DFT results

a collision-limit estimate on r2SCAN-D4//PBE0-D3(BJ) gives the gas-phase reaction BF2(OH) → BF2 + OH (remark: not checked against measurements) a log10 of an upper bound on the high-pressure rate constant in s⁻¹ at 200 °C of -48.5, a log10 of an upper bound on the high-pressure rate constant in s⁻¹ at 300 °C of -36.8 and a log10 of an upper bound on the high-pressure rate constant in s⁻¹ at 400 °C of -28.7.

r²SCAN predicts that an O atom (neighbours Ga at 1.81 Å (which has 3 O), Ga at 1.98 Å (6 O), In at 2.02 Å (6 O); 3.26 Å from the defect) at an O vacancy (charge +1; the missing O was bonded to 2 In and 1 Ga; nearest metals Ga at 1.9 Å, In at 2.1 Å, In at 2.7 Å, Ga at 3.5 Å and Ga at 3.5 Å) in amorphous In-Ga oxide (In:Ga = 1:2) (remark: not checked against measurements; a learned potential made the glass; this form is never the stable one in HSE06) has a ¹⁷O Fermi contact term of -23.7 MHz, a smallest-magnitude principal component of the oxygen-17 hyperfine interaction of -11.5 MHz, an intermediate-magnitude principal value of the ¹⁷O hyperfine tensor of -12.0 MHz and a principal ¹⁷O hyperfine coupling constant of largest magnitude of -47.4 MHz.